1. dilute Sb in Ag (290 °C, +1 GPa): LDA (remark: positive pressure is hydrostatic tension) vacancy-impurity binding energy EB 0.381 eV, exchange barrier 0.529 eV, log10 solute diff. coeff. (cm2/s) -15.57